First-principles data

Within GGA-PBEsol, rhombohedral RuCo [R-3m] is found to have a N(E) within ~0.2 eV of E_F of 1.388 states/eV per atom, a Fermi-surface average of v_F of 4.024 10⁵ m/s, a spin polarisation of the electronic states near the Fermi level of -7.85 % and a max. atomic spin moment m_s of 0.949 Bohr magnetons.

Within PW91, cubic CuPdNiSn [F-43m] is found to have a N(E) within ~0.2 eV of E_F of 0.502 states/eV per atom and a Fermi-surface average of v_F of 6.947 10⁵ m/s.

monoclinic Pt3NiGe2Si2 [Pm] was studied in GGA-PBEsol, where its N(E) within ~0.2 eV of E_F equals 0.292 states/eV per atom.

cubic Au4PbBi [F-43m] (+1.6% biaxial strain in the (001) plane, other dimensions held) was studied in GGA-PBE, where its N(E) within ~0.2 eV of E_F equals 0.372 states/eV per atom and its mean in-plane stress (negative in compression) equals 2.735 GPa.

Within GGA-PBEsol, tetragonal bismuth tetroxide (BiO2) [P4_2/mnm] (+3.6% uniaxial strain along [001]) is found to have a N(E) within ~0.2 eV of E_F of 0.366 states/eV per atom, a ΔE vs. the undeformed cell of 9.545 meV/atom and a stress along the uniaxial loading direction (positive for tension) of 5.718 GPa.

trigonal PdTeSe [P3m1] (+1.5% biaxial strain in the (0001) plane) was studied in rSCAN, where its N(E) within ~0.2 eV of E_F equals 0.434 states/eV per atom.

A two-dimensional structure of HfMoTe4 (on the lattice of TiMoTe4) was studied in r²SCAN (remark: doubtful), where its N(E) within ~0.2 eV of E_F equals 0.427 states/eV per atom.

OsIrSe4 [P2/m] was studied in LAK, where its N(E) within ~0.2 eV of E_F equals 0.934 states/eV per atom.

Ti3PdSi4 [Pm] was studied in r²SCAN, where its N(E) within ~0.2 eV of E_F equals 0.606 states/eV per atom.

tetragonal Sr2SnNbO6 [P4/mmm] was studied in r²SCAN, where its N(E) within ~0.2 eV of E_F equals 0.351 states/eV per atom.

Within LDA+SOC, orthorhombic Sr2PtO2S2 [Imm2] (at 9 GPa) (remark: doubtful) is found to have a N(E) within ~0.2 eV of E_F of 0.082 states/eV per atom.

Within GGA-PBEsol, MgAu2SnSe4 [C2/m] is found to have a N(E) within ~0.2 eV of E_F of 0.358 states/eV per atom.